First-principles data

[r²SCAN] CeNiRu₂B₂ [Cmmm]: saturation magnetic polarisation Js = 0.064 T, Fermi-level spin polarization = 34 %
[r2SCAN+U] Na3Ag3NiF8 [R-3m]: saturation magnetic polarisation Js = 0.11 T